Simulation summary

Within rVV10, ZrMoS₂Te₂ (space group P3m1) (remark: without LO-TO splitting) is found to have a top optical phonon of 354 cm⁻¹.

Within DFT (PBEsol), SrLu₂S₂H₄ (space group I4/mmm) (remark: without LO-TO splitting) is found to have a top optical phonon of 1099 cm⁻¹.

Within HSE06 hybrid DFT, CaCuTeF (space group P4/nmm) (+1.5% biaxial strain in the (001) plane) (remark: without LO-TO splitting) is found to have a top optical phonon of 272 cm⁻¹.

Zr₂AgCd (space group P4/mmm) (fixed Zr₂AgZn cell) was studied in DFT (PBEsol) (remark: without LO-TO splitting), where its top optical phonon equals 204 cm⁻¹.

NaLi2Zr3Rh3Sn3 (space group Imm2) (at 3 GPa) was studied in r2SCAN meta-GGA (remark: without LO-TO splitting), where its top optical phonon equals 402 cm⁻¹.

Ti₂MoCN₂ (space group I4/mmm) was studied in PET-OMAD-S (machine-learned potential) (remark: without LO-TO splitting), where its top optical phonon equals 603 cm⁻¹.

Within r2SCAN meta-GGA, Ca₂CdSO₆ (space group R-3) (remark: without LO-TO splitting) is found to have a top optical phonon of 764 cm⁻¹.

MgCd₂HgSe₄ (space group I-42m) was studied in PET-OMAD-S (machine-learned potential) (remark: without LO-TO splitting), where its top optical phonon equals 277 cm⁻¹.